Simulation summary

| compound | symmetry | functional | result |
|---|---|---|---|
| Zr$_4$BN$_2$ | Cmcm, #63 | DFT-r2SCAN | second-order elastic constant C$_{11}$ 352 GPa; second-order elastic constant C$_{12}$ 127 GPa; second-order elastic constant C$_{13}$ 114 GPa; second-order elastic constant C$_{22}$ 341 GPa; second-order elastic constant C$_{23}$ 132 GPa; second-order elastic constant C$_{33}$ 354 GPa |
| Y$_6$Rh$_2$In | Immm, #71 | DFT-r2SCAN | second-order elastic constant C$_{11}$ 109 GPa; second-order elastic constant C$_{12}$ 40.5 GPa; second-order elastic constant C$_{13}$ 47.1 GPa; second-order elastic constant C$_{22}$ 96.5 GPa; second-order elastic constant C$_{23}$ 46.0 GPa; second-order elastic constant C$_{33}$ 118 GPa |
| ScAg$_8$ | I4/mmm, #139 | DFT-r2SCAN | second-order elastic constant C$_{11}$ 143 GPa; second-order elastic constant C$_{12}$ 61.3 GPa; second-order elastic constant C$_{13}$ 93.0 GPa; second-order elastic constant C$_{33}$ 119 GPa; second-order elastic constant C$_{44}$ 44.0 GPa; second-order elastic constant C$_{66}$ 14.4 GPa |
| Ta$_2$Fe$_3$Ru | P6$_3$/mmc, #194 | DFT-r2SCAN | second-order elastic constant C$_{11}$ 300 GPa; second-order elastic constant C$_{12}$ 155 GPa; second-order elastic constant C$_{13}$ 126 GPa; second-order elastic constant C$_{33}$ 371 GPa; second-order elastic constant C$_{44}$ 72.0 GPa |